Simulation summary

a free-standing (101) film of 6 cation layers cut from anatase (I41/amd) TiO2, 2×1 cell, bare, doped with 2 Y for Ti and 1 O vacancy per 39 Å² cell, dopants in the second cation layer by r2SCAN+rVV10 (remark: not checked against measurements) => solution energy (taking up bixbyite Y2O3 and giving off rutile TiO2) 0.832 eV per Y, vacuum-level offset of the doped film minus that of the undoped film (dopant-side face relative to the opposite face) -0.45 eV
a free-standing (0001) film of 7 cation layers cut from wurtzite (P63mc) GaN, 2×2 cell, with 3 × (OH⁻ added on the positive face and H⁺ added on the negative face), doped with 1 Y for Ga per 35 Å² cell, dopants in the outermost cation layer at the polarization's negative face by r2SCAN+rVV10 (remark: not checked against measurements) => solution energy (taking up rock-salt YN and giving off wurtzite GaN) 2.025 eV per Y
a free-standing (111) film of 6 cation layers cut from polar orthorhombic (Pca21) HfO2, polar axis c, with 1 × (OH⁻ added on the positive face and H⁺ added on the negative face), doped with 2 Y for Hf and 1 O vacancy per 45 Å² cell, dopants in the middle layers by LDA on r2SCAN+rVV10 geometries (remark: not checked against measurements) => solution energy E_sol with respect to C-type Y2O3 and monoclinic HfO2 0.265 eV per Y
a free-standing (101) film of 6 cation layers cut from tetragonal (P42/nmc) Hf0.5Zr0.5O2, indexed on a 3.6 × 3.6 × 5.2 Å cell, Hf and Zr in alternate planes, with 2 H2O taken up on each face, doped with 2 Y for Hf and 1 O vacancy per 45 Å² cell, dopants in the outermost cation layer at the face with the higher vacuum level before doping by LDA on r2SCAN+rVV10 geometries (remark: not checked against measurements) => solution energy E_sol with respect to C-type Y2O3 and monoclinic HfO2 -0.619 eV per Y